First-principles data

Pd6PTe2 (I4mm, tetragonal) by r2SCAN+rVV10+SOC → formation enthalpy -0.24 eV atom⁻¹
In4GaP5 (I-4, tetragonal) by r²SCAN → formation enthalpy -0.40 eV atom⁻¹
VI3 (C2/m, monoclinic) by r2SCAN+D3(BJ) → formation enthalpy -0.96 eV atom⁻¹ [experimental value: VI3 (phase not stated): formation enthalpy -64.7 kcal/mol (298 K)]
Ag7Tl (Fm-3m, cubic) by WC (remark: doubtful: it includes the strain energy of another functional's geometry) → formation enthalpy 0.04 eV atom⁻¹
BaIn6Al2 (P4/mmm, tetragonal) by AM05 (remark: doubtful: it includes the strain energy of another functional's geometry) → formation enthalpy -0.08 eV atom⁻¹
C22H15Br2O6P (P1) by r2SCAN+D3(BJ) → formation enthalpy -0.31 eV atom⁻¹
Ta2NbRe4 (C2/m, monoclinic) by HSE → formation enthalpy -0.29 eV atom⁻¹
Li4H16As3PC4O12 (P1, triclinic) by optPBE-vdW (remark: doubtful: it includes the strain energy of another functional's geometry) → formation enthalpy -1.06 eV atom⁻¹
Bi4Sn3O12 (I4/mmm, tetragonal) by rev-vdW-DF2 → formation enthalpy -1.47 eV atom⁻¹
TiTaW3 (Fmm2, orthorhombic) by LDA (remark: doubtful: it includes the strain energy of another functional's geometry) → formation enthalpy -0.04 eV atom⁻¹
TaGe2 (I4/mmm, tetragonal) by optB86b-vdW → formation enthalpy -0.21 eV atom⁻¹
RhFeBi2O8 (Cmmm, orthorhombic) by GGA-PBEsol (remark: doubtful) → formation enthalpy -0.98 eV atom⁻¹
CaCuOS (P4/nmm, tetragonal) by r²SCAN → formation enthalpy -1.24 eV atom⁻¹
MgPbMn2Te4 (R3m, rhombohedral) by LDA (remark: not the ground state; doubtful: it includes the strain energy of another functional's geometry) → formation enthalpy 0.05 eV atom⁻¹
MoMnNi2 (I4/mmm) by MACE-MPA-0 (machine-learned potential) → formation enthalpy -0.05 eV atom⁻¹
SrSc2TiO6 (P4/mmm, tetragonal) by HSE → formation enthalpy -2.57 eV atom⁻¹
Ge4SSeTe2 (Cmmm, orthorhombic) by GGA-PBEsol → formation enthalpy -0.12 eV atom⁻¹
CdSn2Se3 (I4/mmm, tetragonal) by r²SCAN → formation enthalpy -0.48 eV atom⁻¹
InSiGe2C3N (Pm, monoclinic) by r2SCAN+D3(BJ)-ATM → formation enthalpy 0.10 eV atom⁻¹
HfPdAuAl (F-43m, cubic) by GGA-PBEsol → formation enthalpy -0.68 eV atom⁻¹
MgTaRuCu (F-43m) by LDA → formation enthalpy -0.04 eV atom⁻¹
Ta7NbC4 (Pm, monoclinic) by rev-vdW-DF2 (remark: doubtful: it includes the strain energy of another functional's geometry) → formation enthalpy -0.64 eV atom⁻¹
Fe5B2Si (I4/mcm, tetragonal) by GGA-PBEsol → formation enthalpy -0.40 eV atom⁻¹
Ir2BiAsS2 (P2_1, monoclinic) by HSE → formation enthalpy -0.54 eV atom⁻¹
LiZrNiIn (P-43m, cubic) by GGA-PBEsol → formation enthalpy -0.26 eV atom⁻¹
MnRuSi4 (P4/mmm, tetragonal) by WC (remark: doubtful: it includes the strain energy of another functional's geometry) → formation enthalpy -0.41 eV atom⁻¹
Ca5Cd (C2/m, monoclinic) by GGA-PBEsol → formation enthalpy -0.10 eV atom⁻¹
Ag2GaBiGeO6 (C2, monoclinic) by LDA (remark: doubtful: it includes the strain energy of another functional's geometry) → formation enthalpy -1.29 eV atom⁻¹
ScPd2 (Fd-3m, cubic) by PET-OMat-S (machine-learned potential) → formation enthalpy -0.69 eV atom⁻¹
cinnabar (HgS) by r2SCAN+D3(BJ) (remark: doubtful) → formation enthalpy -0.27 eV atom⁻¹ [experimental value: formation enthalpy -58.2 kJ/mol (298 K, red form)]
MgYPd (Pnma, orthorhombic) by MS1 → formation enthalpy -0.74 eV atom⁻¹
MgTiO3 (Cmcm, orthorhombic) by r²SCAN → formation enthalpy -3.16 eV atom⁻¹ [experimental value: MgTiO3 (geikielite, R-3): formation enthalpy -1572.6 kJ/mol (298.15 K)]